According to r2SCAN meta-GGA, Sn replacing Al in ordered AgGa₀.₅Al₀.₅Se₂ (space group I4̄, No. 82) (1-in-4 replacement) has an energy of substitution of 2.38 eV.
According to DFT (PBEsol), As replacing Se (site 1 of 4) in Zn₃SSe₂ (space group Cm, No. 8) (1-in-12 replacement) has an energy of substitution of 2.05 eV.